DFT results

We ran r²SCAN+rVV10 on Ag2GeSiSe4 in Pmn21 and found that its electrons per atom (filled shells, Se 4p) is 4.6 and its band centre from the valence band top (filled shells, Se 4p) is -3.05 eV.
When CrAl2GaS6 in C2/c, #15 is calculated with r²SCAN, the electrons per atom (filled shells, Ga 4s) is 1.0, the band centre from the valence band top (filled shells, Ga 4s) is -7.54 eV, the electrons per atom (filled shells, Ga 4p) is 1.7, the electrons per atom (filled shells, Al 3p) is 1.6, the electrons per atom (filled shells, Cr 3d) is 4.6 and the band centre from the valence band top (filled shells, Cr 3d) is -2.26 eV.
When Zn3Ga2Se6O18 in P2_1/c, #14 is calculated with r²SCAN, the electrons per atom (filled shells, Se 4p) is 2.1, the band centre from the valence band top (filled shells, Se 4p) is -4.89 eV, the electrons per atom (filled shells, O 2p) is 4.9 and the band centre from the valence band top (filled shells, O 2p) is -2.93 eV.
When Ga4PtPd3Ca2 in P-4m2, #115 is calculated with r²SCAN, the electrons per atom (filled shells, Pd 4d) is 9.3, the band centre from the Fermi level (filled shells, Pd 4d) is -3.58 eV, the electrons per atom (filled shells, Pt 5d) is 9.0, the band centre from the Fermi level (filled shells, Pt 5d) is -3.68 eV, the electrons per atom (filled shells, Ga 4s) is 1.3 and the band centre from the Fermi level (filled shells, Ga 4s) is -6.61 eV.
We ran r²SCAN+rVV10 on C15H14N2O6 in P-1, #2 and found that its electrons per atom (filled shells, C 2p) is 2.6, its band centre from the valence band top (filled shells, C 2p) is -4.96 eV, its electrons per atom (filled shells, H 1s) is 0.6, its band centre from the valence band top (filled shells, H 1s) is -5.67 eV, its electrons per atom (filled shells, O 2p) is 4.6 and its band centre from the valence band top (filled shells, O 2p) is -3.89 eV.
When K2Hg3Ge2Te8 in C2 is calculated with r²SCAN+rVV10, the electrons per atom (filled shells, K 3p) is 6.0, the band centre from the valence band top (filled shells, K 3p) is -13.89 eV, the electrons per atom (filled shells, Hg 5d) is 9.9, the band centre from the valence band top (filled shells, Hg 5d) is -7.00 eV, the electrons per atom (filled shells, Ge 4s) is 1.4 and the band centre from the valence band top (filled shells, Ge 4s) is -9.55 eV.
We ran r²SCAN+rVV10 on Sn3IrS8 in C2/m and found that its electrons per atom (filled shells, Sn 5s) is 1.2, its band centre from the Fermi level (filled shells, Sn 5s) is -7.66 eV, its electrons per atom (filled shells, Sn 5p) is 2.0, its electrons per atom (filled shells, Ir 5d) is 7.4, its band centre from the Fermi level (filled shells, Ir 5d) is -2.76 eV and its electrons per atom (filled shells, S 3p) is 4.5.
We ran r²SCAN on Nb2AuIn in I4/mmm and found that its electrons per atom (filled shells, In 5p) is 2.4 and its band centre from the Fermi level (filled shells, In 5p) is -3.09 eV.
We ran r²SCAN on GaCu2Ba in Pmmn, #59 and found that its electrons per atom (filled shells, Ga 4p) is 3.2 and its band centre from the Fermi level (filled shells, Ga 4p) is -2.34 eV.
We ran r²SCAN on BiRuMg in P4/nmm, #129 and found that its electrons per atom (filled shells, Ru 4d) is 7.8, its band centre from the Fermi level (filled shells, Ru 4d) is -2.08 eV, its electrons per atom (filled shells, Bi 6s) is 1.8, its band centre from the Fermi level (filled shells, Bi 6s) is -11.64 eV, its electrons per atom (filled shells, Bi 6p) is 3.7 and its band centre from the Fermi level (filled shells, Bi 6p) is -3.58 eV.
When NiLi2Si3 in P6_3/mmc, #194 is calculated with r²SCAN, the electrons per atom (filled shells, Ni 3d) is 8.9, the band centre from the Fermi level (filled shells, Ni 3d) is -2.92 eV, the electrons per atom (filled shells, Si 3p) is 3.2 and the band centre from the Fermi level (filled shells, Si 3p) is -4.36 eV.
We ran r²SCAN+rVV10 on stibnite-type bismuth sulfide and found that its electrons per atom (filled shells, Bi 6s) is 1.9, its band centre from the valence band top (filled shells, Bi 6s) is -9.83 eV, its electrons per atom (filled shells, Bi 6p) is 2.2, its electrons per atom (filled shells, S 3p) is 4.7 and its band centre from the valence band top (filled shells, S 3p) is -2.04 eV.
When InAgSrBa in Amm2, #38 is calculated with r²SCAN, the electrons per atom (filled shells, Ba 5p) is 6.0, the band centre from the Fermi level (filled shells, Ba 5p) is -14.26 eV, the electrons per atom (filled shells, Ag 4d) is 9.9, the band centre from the Fermi level (filled shells, Ag 4d) is -4.87 eV, the electrons per atom (filled shells, In 5s) is 1.7 and the band centre from the Fermi level (filled shells, In 5s) is -5.26 eV.
We ran r²SCAN+rVV10 on RbSnBr2F in P21/m and found that its electrons per atom (filled shells, Rb 4p) is 6.0, its band centre from the valence band top (filled shells, Rb 4p) is -9.65 eV, its electrons per atom (filled shells, Sn 5s) is 1.8, its band centre from the valence band top (filled shells, Sn 5s) is -4.50 eV, its electrons per atom (filled shells, Sn 5p) is 1.2 and its band centre from the valence band top (filled shells, Sn 5p) is -3.17 eV.
We ran r²SCAN on AuPd4Sr2Sb3 in P-4m2, #115 and found that its electrons per atom (filled shells, Sb 5p) is 3.8 and its band centre from the Fermi level (filled shells, Sb 5p) is -3.22 eV.
We ran r²SCAN+rVV10 on HfRb2Se3 in Cmcm, #63 and found that its electrons per atom (filled shells, Rb 4p) is 6.0, its band centre from the valence band top (filled shells, Rb 4p) is -10.80 eV, its electrons per atom (filled shells, Hf 5d) is 2.7, its electrons per atom (filled shells, Se 4p) is 4.9 and its band centre from the valence band top (filled shells, Se 4p) is -1.76 eV.
We ran r²SCAN on RhLaSi3 in I4mm, #107 and found that its electrons per atom (filled shells, La 5d) is 2.3, its band centre from the Fermi level (filled shells, La 5d) is -3.32 eV, its electrons per atom (filled shells, La 4f) is 0.2, its band centre from the Fermi level (filled shells, La 4f) is -1.97 eV, its electrons per atom (filled shells, Rh 4d) is 8.4 and its band centre from the Fermi level (filled shells, Rh 4d) is -3.48 eV.
When SnGaSr2Te5 in Cmc2_1, #36 is calculated with r²SCAN+rVV10, the electrons per atom (filled shells, Ga 4s) is 1.2, the band centre from the Fermi level (filled shells, Ga 4s) is -7.03 eV, the electrons per atom (filled shells, Ga 4p) is 1.9, the electrons per atom (filled shells, Sn 5s) is 1.7, the band centre from the Fermi level (filled shells, Sn 5s) is -6.44 eV and the electrons per atom (filled shells, Sn 5p) is 2.1.
When In2Pd2Sc in R-3m, #166 is calculated with r²SCAN, the electrons per atom (filled shells, Sc 3d) is 1.8, the band centre from the Fermi level (filled shells, Sc 3d) is -2.34 eV, the electrons per atom (filled shells, Pd 4d) is 9.3, the band centre from the Fermi level (filled shells, Pd 4d) is -3.37 eV, the electrons per atom (filled shells, In 5s) is 1.1 and the band centre from the Fermi level (filled shells, In 5s) is -6.36 eV.
When Y8C3OS4 in R-3m, #166 is calculated with r²SCAN, the electrons per atom (filled shells, Y 4d) is 1.8, the band centre from the Fermi level (filled shells, Y 4d) is -3.42 eV, the electrons per atom (filled shells, C 2p) is 3.4, the band centre from the Fermi level (filled shells, C 2p) is -2.18 eV, the electrons per atom (filled shells, O 2p) is 5.0 and the band centre from the Fermi level (filled shells, O 2p) is -5.61 eV.
When BaMoP2O8 in C2/m, #12 is calculated with r²SCAN+U, the electrons per atom (filled shells, O 2p) is 5.0 and the band centre from the valence band top (filled shells, O 2p) is -3.91 eV.
We ran r²SCAN+rVV10 on Bi2In6Mg in C2/c, #15 and found that its electrons per atom (filled shells, In 5s) is 1.3, its band centre from the Fermi level (filled shells, In 5s) is -4.69 eV, its electrons per atom (filled shells, In 5p) is 1.8, its band centre from the Fermi level (filled shells, In 5p) is -3.54 eV, its electrons per atom (filled shells, Bi 6s) is 1.8 and its band centre from the Fermi level (filled shells, Bi 6s) is -10.76 eV.
When InTi2C MAX phase is calculated with r²SCAN, the electrons per atom (filled shells, Ti 3d) is 2.8, the band centre from the Fermi level (filled shells, Ti 3d) is -2.23 eV, the electrons per atom (filled shells, In 5s) is 1.2, the band centre from the Fermi level (filled shells, In 5s) is -5.44 eV, the electrons per atom (filled shells, In 5p) is 2.3 and the band centre from the Fermi level (filled shells, In 5p) is -2.82 eV.
We ran r²SCAN+rVV10 on buckhornite (AuBiPb2Te2S3) and found that its electrons per atom (filled shells, S 3p) is 4.7 and its band centre from the Fermi level (filled shells, S 3p) is -3.02 eV.